Computed values

crystal & space group & case & method & remark & result \\
\hline
AlInSe$_2$ & R3m, rhombohedral & (11-20) face, film 7.4 angstroms in thickness & PBEsol & - & EA 4.6 eV \\
Ga6Al2As7Sb & Pmm2 & neutral As vacancy (site 2 of 4), 32-atom cell, from the pure elements & mBEEF & doubtful: it includes the strain energy of another functional's geometry & formation enthalpy 4.2 eV \\
SnCa$_2$O$_4$ & Pbam, orthorhombic & (100) face, film 14.3 angstroms in thickness & MACE-MPA-0 (machine-learned potential) & - & surface energy per unit area 1.5 J m-2 \\
Ca$_5$Sr$_2$Ba$_5$ & C2/m, monoclinic & neutral Sr vacancy defect ($\mathrm{Vac_{Sr}}$), 36-atom supercell, referenced to the pure elements & r2SCAN & - & formation enthalpy 1.0 eV \\